DFT results

BiNbC2 (space group P63mc), at 0.5 GPa by PET-OMAD-S+D3(BJ) (machine-learned potential) -> cell volume per atom 17.2 Å³ per atom
ZrSe₂, two-dimensional crystal by PBEsol -> lattice parameter a 3.644 Å, mean nearest-neighbor separation 2.694 Å, thickness d from the bottommost to the topmost atom 3.364 Å
tetragonal BaTiO₃ (space group P4mm) by PBEsol (remark: doubtful) -> directional harmonic mean hole mass ⟨1/mh*⟩⁻¹ 1.158 m_e
ordered Nb₀.₅Ta₀.₅Se₀.₅Te₁.₅ (space group P3m1) by rev-vdW-DF2 -> ΔHf -0.47 eV atom⁻¹